Computed values

## a-Al2O3 functionalized with OH at 7.2 groups/nm², surface Al atom (bonded to 4 O, and to Si of the adsorbate; 1.6 Å below the adsorbate-free surface's top heavy atom) beside reacted SiCl2 (turned into Cl2HOSi (with OH from the slab, on Al)), coverage 0.90 × 10¹⁴ cm⁻²
PBEsol ΔSCF on r2SCAN+rVV10 geometries results
remark: its lab check passed, but had no case like this; one small patch, and a learned potential made the glass; the surface is metastable, as it has a lower form; its calibration, in a metal, may not carry over; other products may be lower
Al 2p3/2 XPS binding energy referred to the vacuum level of the surface before adsorption and calibrated to a single measured peak: 78.75 eV

## pristine RuAl(110), surface Al atom (bonded to 6 Ru and 4 Al, and to Cl and Mo of the adsorbate; 0.2 Å below the adsorbate-free surface's top heavy atom) beside intact adsorbed MoO2Cl2, coverage 1.00 × 10¹⁴ cm⁻²
RPBE ΔSCF on r2SCAN+rVV10 geometries results
remark: its lab check passed, but had no case like this; partly dissociated, with a bond stretched by over 18%; its calibration, in a metal, may not carry over; at best metastable, as a reacted form is lower
Al 2p3/2 binding energy (referenced to the Fermi level, calibrated to one measured line): 72.28 eV

## pristine NiAl(110), surface Al atom (bonded to 6 Ni and 3 Al, and to Cl of the adsorbate; 0.1 Å above the adsorbate-free surface's top heavy atom; one of 4 alike) beside intact adsorbed HfCl4, coverage 1.08 × 10¹⁴ cm⁻²
RPBE ΔSCF on r2SCAN+rVV10 geometries results
remark: its lab check passed, but had no case like this; its calibration, in a metal, may not carry over
Al 2p3/2 binding energy (referenced to the Fermi level, calibrated to one measured line): 72.80 eV

## AlN(0001) slab with three F adatoms per four first-layer Al atoms, surface Al atom (bonded to 3 N, and to Cl of the adsorbate; 1.8 Å below the adsorbate-free surface's top heavy atom) beside reacted SiCl4 (split into Cl3Si (on F) and Cl (on Al)), coverage 1.00 × 10¹⁴ cm⁻²
HSE06 ΔSCF on r2SCAN+rVV10 geometries results
remark: its lab check passed, but had no case like this; the slab has an unscreened polarization field; the slab's own field lowers the top's lines by roughly 0.55 eV against the substrate's; its calibration, in a metal, may not carry over; other products may be lower
Al 2p3/2 XPS binding energy referred to the vacuum level of the surface before adsorption and calibrated to a single measured peak: 80.65 eV